[r2SCAN meta-GGA] GeTe (space group R3m), polar rhombohedral structure, in shear on (11-20) along [-1101], other stresses relaxed: strain normal to the plane (at 1.4% shear strain) = 0.1 %, strain normal to the plane (at 3.5% shear strain) = 0.4 %, strain normal to the plane (at 5.2% shear strain) = 1.1 %
[r2SCAN meta-GGA] CuBe (space group Pm-3m), in shear on (112) along [-1-11], other stresses relaxed (remark: the structure may change to another form before the highest stress): strain normal to the plane (at 31.5% shear strain) = 6.7 %, strain normal to the plane (at 35% shear strain) = 6.7 %